Computed values

free-standing (101) slab of tetragonal (P42/nmc) Hf$_{0.5}$Zr$_{0.5}$O$_2$ with 5 cation layers, indexed on a 3.6 × 3.6 × 5.2 Å cell, Hf and Zr in alternate planes, with 1 × (3 O replaced by 2 N) on each face per 45 Å² cell
functional: LDA on r²SCAN+rVV10 geometries
remark: not checked against measurements; it may have no barrier to the lower form; only metastable
γ$_{surf}$ (mean of both faces, relative to the crystal and free NH3 and H2O at 0 K): 3.30 J/m2
formation energy relative to bulk monoclinic P21/c and gas-phase NH$_3$ and H$_2$O at 0 K: 1013.2 meV per cation
net energy cost per swap of 3 O in the bare film for 2 N, supplied by NH$_3$ with loss of H$_2$O (negative if downhill): 5.222 eV
magnitude of the vacuum potential step across the slab: 0.31 eV

free-standing (111) slab of monoclinic (P21/c) HfO$_2$ with 5 cation layers, 1 O replaced by 2 Cl apiece on each surface per 49 Å² cell
functional: r²SCAN+rVV10
remark: not checked against measurements
γ$_{surf}$ (mean of both faces, relative to the crystal and free HCl and H2O at 0 K): 1.15 J/m2
formation energy relative to bulk monoclinic P21/c and gas-phase HCl and H$_2$O at 0 K: 348.2 meV per cation
reaction energy ΔE$_r$ of the pristine film with HCl, releasing H$_2$O, per O replaced by 2 Cl (negative if favourable): -1.765 eV
magnitude of the vacuum potential step across the slab: 0.00 eV
ionisation energy change ΔIE from the bare film (bulk band-edge reference, two-face average): 1.00 eV